Within r2SCANh, Au₂AgNa₂KSe₃ (space group C2/m) is found to have a net magnetization of 0.00 μ_B/atom.

Within r²SCAN, Si₃B₁₁ (space group Cm) is found to have a net magnetization of 0.00 μ_B/atom.

Within r²SCAN, Ti2MoC2N (space group R-3m) is found to have a net magnetization of 0.00 μ_B/atom.

Within r²SCAN, Al₃B₈ (space group Fmmm) is found to have a net magnetization of 0.00 μ_B/atom.

PtCu₂Y₂SrBa₂O₁₀ (space group C2/m) was studied in r2SCAN+U, where its net magnetization equals 0.00 μ_B/atom.

Within r2SCAN+rVV10, Sb₆Te₂Se (space group P3̄m1) is found to have a net magnetization of 0.00 μ_B/atom.

YCa₂ (space group I4/mmm) was studied in PBEsol, where its net magnetization equals 0.32 μ_B/atom.

NaSmCoTaO6 (space group Pmn21) was studied in r²SCAN (remark: 4f moments left out), where its net magnetization equals 0.00 μ_B/atom.

Cs6TlGaSb4 (space group P-1) was studied in r²SCAN, where its net magnetization equals 0.00 μ_B/atom.

HeSi (space group Fd-3m) was studied in r²SCAN, where its net magnetization equals 0.00 μ_B/atom.

Within r2SCAN+rVV10, SnZn₂Cs₄GeTe₈ (space group Cc) is found to have a net magnetization of 0.00 μ_B/atom.

Within r²SCAN, kyanite-type Al₂GeO₅ is found to have a net magnetization of 0.00 μ_B/atom.

AlTb₃ (space group Pm3̄m) was studied in r²SCAN (remark: 4f moments left out; the magnetic order is undecided), where its net magnetization equals 0.18 μ_B/atom.

LuSr₂NaSi₂O₈ (space group P2₁/c) was studied in r²SCAN, where its net magnetization equals 0.00 μ_B/atom.

Within optB86b-vdW, Pt₂Tc (space group P3̄m1) is found to have a net magnetization of 0.00 μ_B/atom.

Po₅Te₄I (space group C2/m) was studied in r2SCAN+rVV10, where its net magnetization equals 0.00 μ_B/atom.